Q: What does r2SCAN meta-GGA give for tetragonal barium tritelluride (BaTe3) (P-42_1m, #113)?
A: The volume is 36.2 Å³ per atom.

Task: estimate the r²SCAN+rVV10 result for LiBeP (P63mc).
Answer: mass density 2.17 g cm⁻³, formation energy with respect to competing phases 39 meV/atom and E_coh 3.64 eV per atom
Measurements on LiBeP (anti-PbFCl type, P4/nmm) find a density of 1.98 g/cm³.

Task: estimate the the Boltzmann equation for a metal (on r²SCAN's electron-phonon coupling, with PBEsol's spin-orbit correction) result for tetragonal LaTh2H6 (I4/mmm, #139) (spin-orbit: if heavy).
Answer: electron-phonon resistivity ρe-ph at room temperature 11.86 micro-ohm cm, ρph(300 K) along the best-conducting direction (r2SCAN, SOC-corrected where applicable) 11.37 micro-ohm cm, resistivity along the most resistive direction divided by that along the least resistive (r²SCAN, any spin-orbit correction included) 1.14, electronic mean free path ℓ at room temperature from r²SCAN, with any spin–orbit coupling correction included 21.9 nm, Drude momentum relaxation time of electrons at room temperature in r2SCAN, with any spin-orbit coupling correction included 39.1 fs and r2SCAN resistivity of a square wire of width 8 nm at room temperature, including any spin-orbit correction 26.2 micro-ohm cm

Task: estimate the DFT (PBEsol) result for a (210)-oriented surface of orthorhombic AuGa (Pnma, #62).
Answer: E_vac − EF 4.67 eV

Q: What does r2SCAN meta-GGA give for trigonal ErMg2S3 (P-3m1, #164) (remark: 4f moments left out)?
A: The magnetic moment is 0.00 μB/atom.

Q: What does the Bethe-Salpeter equation for an X-ray absorption spectrum (on r²SCAN's bands) give for monoclinic SbClF6 (C2/m, #12)?
A: The BSE absorption cross-section at the first Cl K-edge peak is 0.74 Mb.

Q: What does strained cells' levels (r²SCAN, without spin-orbit coupling) give for cubic Cu4TiSe4 (P-43m, #215) (temperature: 300, bands: hse06, carriers: electrons, doping: 19)?
A: The CBM deformation potential E_def is 2.4 eV.

Q: What does the Bethe-Salpeter equation (on r²SCAN's bands) give for trigonal Sr2BiCoTi2O9 (P3c1, #158)?
A: The BSE-calculated electron–hole binding energy of the lowest-lying spin-singlet exciton is 1.210 eV, the energy of the first non-dark singlet exciton relative to the lowest singlet is 1089 meV and the singlet–triplet exchange splitting of the lowest exciton is 634.1 meV.

Task: estimate the r²SCAN+rVV10 result for orthorhombic hafnium carbodiimide (Hf(CN2)2) (Pbcn, #60).
Answer: enthalpy of formation -0.64 eV per atom

Q: What does r2SCAN meta-GGA give for a (112)-oriented surface of tetragonal NiPtS2 (P4_2/m, #84) (spin-restricted)?
A: The surface energy is 0.91 J/m².

Task: estimate the Boltzmann equation in r²SCAN result for hexagonal ZnAl4ON4 (P6_3mc, #186).
Answer: coherence fraction κC/(κP + κC) at room temperature from r2SCAN BTE calculations 0.00 %, r2SCAN Boltzmann-transport lattice thermal conductivity anisotropy (highest/lowest direction) at room temperature 2.38, smallest principal value of the lattice thermal conductivity tensor at room temperature from the Boltzmann transport equation with r²SCAN 35.74 W m-1 K-1, mean fractional phonon linewidth at room temperature from r²SCAN Boltzmann transport calculations 0.40 %, average κL at room temperature (BTE, r2SCAN) 68.63 W m-1 K-1 and r2SCAN lattice thermal conductivity at room temperature for a grain size of 20 nm 15.4 W m-1 K-1

Task: estimate the r²SCAN+U result for natrotantite (Na2Ta4O11).
Answer: magnetic moment 0.00 μB/atom

Q: What does r²SCANh give for monoclinic KHI2 (P2_1/c, #14)?
A: The enthalpy of formation is -0.85 eV per atom.

Q: What does HSE06, on the structure from r²SCAN+U, of the electrons alone, at long wavelengths give for orthorhombic CoTiTa2O8 (Cmmm, #65)?
A: The refractive index (RI) is 2.275 and the birefringence Δn is 0.310.

Q: What does r²SCAN+rVV10 give for orthorhombic HgCd2BeTe4 (Pmn2_1, #31)?
A: The magnetic moment is 0.00 μB/atom.

Task: estimate the r2SCAN meta-GGA result for orthorhombic Pr2Co3Al9 (Cmcm, #63).
Answer: bulk modulus B 112 GPa

Q: What does HSE06 hybrid DFT give for orthorhombic PbLa2Ti4O12 (Amm2, #38)?
A: The magnetic moment is 0.00 μB/atom.

Task: estimate the HSE06 hybrid DFT result for tetragonal Al4CON2 (I-42m, #121) (temperature: 300).
Answer: maximum directional lattice thermal conductivity κ_lat at room temperature (BTE with HSE06 force constants) 87.16 W m-1 K-1, κL,avg (300 K, isotopically pure, BTE, HSE06) 87.20 W m-1 K-1, relative contribution of four-phonon processes to the scattering of heat-carrying modes at room temperature, from the Boltzmann transport equation with HSE06 4.0 %, thermal-conductivity-weighted median phonon mean free path at room temperature from HSE06 BTE calculations 71.0 nm, κL along a at room temperature (HSE06, BTE) 87.05 W m-1 K-1 and bb component of the lattice thermal conductivity tensor at room temperature (BTE with HSE06 force constants) 87.05 W m-1 K-1

Q: What does r2SCAN meta-GGA give for cubic Co16Pt13 (I-43m, #217)?
A: The enthalpy of formation is -0.05 eV per atom.

Task: estimate the r2SCAN meta-GGA result for tetragonal Cu4Mn13Al11Te32 (P-4, #81).
Answer: enthalpy of formation -0.52 eV per atom

Task: estimate the r²SCAN+rVV10 result for rhombohedral ordered Cs0.75Rb1.25SHI (R3m, #160).
Answer: volume 36.3 Å³ per atom

Task: estimate the r²SCAN+rVV10 result for orthorhombic Mg(XeF2)2(AsF6)2 (Pbam, #55).
Answer: mass density 3.70 g cm⁻³, formation energy with respect to competing phases -4 meV/atom and E_coh 3.14 eV per atom

Task: estimate the r2SCAN meta-GGA result for orthorhombic GaAl2P3 (Amm2, #38).
Answer: bulk modulus B 80 GPa

Q: What does r²SCAN+rVV10 give for a (01-12)-oriented surface of rhombohedral Ga3AsS3 (R3m, #160) (remark: may be polar)?
A: The surface energy is 0.79 J/m².

Task: estimate the r²SCAN+rVV10 result for AlNOF4 (Cmcm).
Answer: calculated energy band gap 2.95 eV

Q: What does r2SCAN meta-GGA give for monoclinic Zr6C5N (C2/m, #12)?
A: The electron-phonon resistivity at 300 K is 16.2 micro-ohm cm.

Task: estimate the r2SCAN meta-GGA result for cubic Mg4Pd3Cu (Im-3m, #229).
Answer: modulus of elasticity in shear 32 GPa and Young's modulus 86 GPa

Q: What does PBE0 give for trigonal Ra2LuTaO6 (P-3m1, #164)?
A: The enthalpy of formation is -3.19 eV per atom.

Q: What does r2SCAN meta-GGA give for the (20-1) surface of Er2O2(SO4) (C2/c)?
A: The surface energy is 0.83 J/m².

Task: estimate the r²SCAN+rVV10 result for a (10-10)-oriented surface of hexagonal magnesium telluride (MgTe) (P6_3/mmc, #194).
Answer: surface energy 0.56 J/m²

Task: estimate the linear response in PBEsol result for cubic La6YCd (Fm-3m, #225).
Answer: λ 1.06

Task: estimate the r²SCAN+rVV10 result for a (3-1-21)-oriented surface of trigonal Ag2Mg7Cd4I18Br6 (P312, #149).
Answer: surface energy 0.25 J/m²